ωB97M-V without VV10//ωB97X-D3(BJ) gives gaseous Fe(C2Me2)(CO)4 (name: (2-butyne)tetracarbonyliron) a μ of 2.23 D. rev-vdW-DF2 predicts that gaseous Hf(hmds)2(NMe2)Cl (of the crystal in space group P21/c, Z = 8 (primitive cell), hypothetical packing adopted from the Zr analogue) has a dipole moment μ of 1.95 D, a d_avg(Hf–Cl) of 2.392 angstrom and a d_avg(Hf–N) of 2.041 angstrom.